r2SCAN+rVV10 predicts that the reaction O-H* + GaMe3 → O-GaMe2* + CH4 (first ligand exchange) on chlorinated α-Al$_{2}$O$_{3}$ (0001) surface with 5.1 terminal Cl and 5.1 bridging OH groups per square nanometre (surface supercell of 1.37 nm²) has a ΔZPE_ads before reaction of 0.05 eV.
r2SCAN+rVV10 predicts that the reaction Zn-O-H* + LaCp3 → Zn-O-La(C5H5)2* + CpH (next cycle's ligand exchange; following O-H* + ZnMe2 → O-ZnMe* + CH4 and then O-ZnMe* + H2O → O-Zn(OH)* + CH4; the grafted Zn is bonded to one O and one OH of the surface) on α-cristobalite SiO$_{2}$(101) surface with 4.9 single silanol groups/nm² (simulation cell of area 1.63 nm²) (remark: includes a rearrangement of the surface; other bonds change too) has a ZPE correction to E$_{ads}$ (before reaction) of 0.07 eV.
r2SCAN+rVV10 gives the etch step (*N)SnF3 + HCl(g) → *NH + SnClF3(g) (HCl breaking the last Sn-N back bond; once the site has reacted with 2 HF; Sn in place of the reacting Si atom; the site also has a dative bond to *NH; the site also has a dative bond to *NH2) on β-Si3N4(0001) with 6.0 NH2 and 6.0 NH per nm² (1.50 nm² cell) (remark: a proton is already shared or passed in the adsorbed state) a ZPE correction to E$_{ads}$ (before reaction) of 0.16 eV.
r2SCAN+rVV10 predicts that the ligand transfer F* + Ga(NMe2)3 → NMe2* + GaF(NMe2)2, which hands NMe2 to a top Al atom (originally bonded to 6 F) on α-AlF3(01-12) at its sixfold site (1.92 nm² cell) has a zero-point energy correction to the pre-reaction adsorption energy of 0.11 eV and a zero-point vibrational energy correction to the overall reaction energy, separated reactants to separated products of 0.05 eV.
r2SCAN+rVV10 predicts that the etch step (*Ge)(*GeH)2GeBr + Br2(g) → (*GeH)2GeBr2 + *GeBr (Br2 breaking the Ge-Ge back bond) on Ge(110) whose top-layer Ge atoms each carry one H (cell area 1.36 nm²) has a zero-point energy correction to the pre-reaction adsorption energy of 0.01 eV and a ZPE(product) − ZPE(separated reactants) of 0.02 eV.
r2SCAN+rVV10 gives the etch step (*Ge)2(*SiH)GeH + I(g) → (*Ge)2(*SiH)Ge• + HI(g) (I• taking H) on Si0.5Ge0.5(100)-(2×1), with one H on each dimer atom (1.22 nm² cell) (remark: one random arrangement of the alloy; without the halogen atom's spin-orbit coupling) a zero-point energy correction to the pre-reaction adsorption energy of -0.08 eV.
r2SCAN+rVV10 gives the etch step *ZnF + HF(g) → *ZnF-F + H (on 1 O), where F is shared with Zn and Zn (HF splitting its H-F bond) on fluorinated wurtzite ZnO(10$\bar{1}$0) slab with 11.9 F per nm² of surface (site Zn initially bonded to O (1.88 Å), O (1.93 Å), O (1.99 Å) and F (2.05 Å), 1.34 nm² cell) (remark: the surface is metastable, as it has a lower form) a ZPE correction to E$_{ads}$ (before reaction) of 0.08 eV and a ZPE(product) − ZPE(separated reactants) of 0.11 eV.